Formula, Symmetry, Case, Method, Remark, Result, experiment
rhombohedral ZnSnF6 (zinc hexafluorostannate), R-3, "(10-10) facet, 6.0 Å film", sX-LDA, -, electron affinity 6.23 eV, -
tetragonal ZrVAg2Ga4, P4mm, -, HSE, -, calculated VBM–CBM gap 0.00 eV, -
4H-silver (10-11) surface, -, 4.2 Å film, r²SCAN, -, γ_surf 0.97 J m-2, Ag (Fm-3m): mean surface energy = 1.14 J/m² (crystal-vapour)
orthorhombic Zr2Ti3NbN6, Pmm2, "V_Ti[0] (site 1 of 3), 48-atom cell, from the pure elements", SevenNet-l3i5 (machine-learned potential), -, formation energy 2.64 eV, -
tetragonal Nb2VAu (110) surface, P4/mmm, 11.4 Å film, HSE, -, work function 4.39 eV, -
hexagonal Sr2NiCuAs2, P-6m2, "V_Cu[0], 24-atom cell, from the pure elements", r²SCAN, -, formation energy 0.69 eV, -
beta-magnesium silicide, -, "Cl_Si, 1 in 16", MACE-MPA-0 (machine-learned potential), -, substitution energy E_sub -0.72 eV, -
GaF3, R-3c, "(10-10) surface, 7.2 Å film", SevenNet-0 (machine-learned potential), -, γ_surf 0.53 J m-2, -
CdZn3S4, Cm, "(010) surface, 9.6 Å film", r²SCAN, -, γ_surf 0.44 J m-2, -
monoclinic ZrCu6Ga6, C2/m, "V_Ga[0] (site 3 of 3), 26-atom cell", HSE, -, DOS within ~0.4 eV of E_F 0.243 states/eV per atom, -
HfAuIn, P-6m2, "(11-20) surface, 7.0 Å film", BEEF-vdW, -, DOS within ~0.2 eV of E_F 0.863 states/eV per atom, -
orthorhombic perovskite zinc metagermanate, -, -, r²SCAN, -, formation energy -1.71 eV per atom, -
monoclinic NaSnF2Cl (001) surface, P21/m, 7.7 Å film, GGA-PBEsol, -, E_vac − E_VBM 5.99 eV, -
tetragonal AgCuCdGeSe4, I-4, "Tl_Cd, 1 in 4", r2SCAN+rVV10+SOC, doubtful: it includes the strain energy of another functional's geometry, substitution energy E_sub 1.16 eV, -
MgCdZn2O4, I-4m2, "(100) surface, 4.4 Å film", HSE, -, electron affinity 3.28 eV, -
FeNb2O6, C2/m, -, PBEsol+DMFT, -, largest long-lived d-shell local moment in the paramagnetic state 3.863 Bohr magnetons; maximum short-time (τ = 0) d-shell moment 3.885 Bohr magnetons, -
monoclinic KN2O2SF5, P21/m, "Se_S, 1 in 4", r2SCAN+rVV10, -, calculated largest gap near E_F 2.530 eV; calculated occupied-unoccupied gap 2.530 eV, -
cubic CaYRhPd, F-43m, "Pd_Ca[0], 32-atom cell", GGA-PBEsol, -, DOS within ~0.4 eV of E_F 0.470 states/eV per atom, -
Ta2AlC MAX phase, P63/mmc, "In_Ta, 1 in 16", HSE, -, substitution energy E_sub 3.90 eV, -
L10 CoPt, -, "Al_Co, 1 in 16", HSE03, doubtful: the cell isn't fully relaxed, DOS within ~0.4 eV of E_F 0.307 states/eV per atom; spin polarization near E_F -33.78 %; total spin magnetic moment of the cell 39.01 Bohr magnetons; largest local magnetic moment (spin contribution) 2.494 Bohr magnetons, -
monoclinic Sb2CrS6, C2/m, "nanosheet, 2 layers", BEEF-vdW, -, DOS within ~0.2 eV of E_F 0.360 states/eV per atom; spin polarization near E_F -31.96 %; largest local magnetic moment (spin contribution) 2.658 Bohr magnetons, -
tetragonal ScNi4As2 (001) surface, P42/mnm, 5.6 Å film, HSE, doubtful: it includes the strain energy of another functional's geometry, γ_surf 1.71 J m-2, -
rhombohedral HfS2 (hafnium disulfide), R-3m, "nanosheet, 2 layers", HSEsol, -, electron affinity 5.09 eV, -
monoclinic HfTi3CrN4, Cm, -, SevenNet-l3i5 (machine-learned potential), -, transverse acoustic velocity v_T in polycrystalline form 3.799 km s⁻¹; elastic Debye temperature θ_D 570.0 K, -
CdHg4S2Se3, I-4m2, "(100) surface, 4.3 Å film", PET-OMat-S (machine-learned potential), -, γ_surf 0.12 J m-2, -
orthorhombic AgInTiS3 (010) surface, Cmcm, 15.1 Å film, HSE, -, E_vac − E_VBM 4.45 eV, -
monoclinic CaMgCu4Si2Se6Te2, Cm, -, PET-OMat-S (machine-learned potential), -, transverse acoustic velocity v_T in polycrystalline form 1.948 km s⁻¹; elastic Debye temperature θ_D 224.3 K, -
trigonal Mg3Y3PdAuCu, P3, "Y_i[0], 27-atom cell", HSE, doubtful: a label or description may not fit the structure that was computed, DOS within ~0.4 eV of E_F 0.555 states/eV per atom, -
orthorhombic Cd2Zn3O5, Imm2, "Ga_Cd, 1 in 6", r²SCAN, -, calculated largest gap near E_F 0.469 eV; calculated occupied-unoccupied gap 0.000 eV, "Cd0.4Zn0.6O (alloy, wurtzite, P63mc): optical gap = 2.95 eV (direct, electrodeposited polycrystalline film, optical transmission)"
orthorhombic CaPtAl3, Fmm2, -, GGA-PBEsol, -, B_0 84 GPa, -
Rb2CN2, C2/m, "neutral Rb interstitial, 35-atom cell, from the pure elements", r²SCAN, -, formation energy 3.05 eV, -
Zr2Ga, P63/mmc, "(10-10) surface, 16.7 Å film", HSE, -, DOS within ~0.2 eV of E_F 0.941 states/eV per atom, -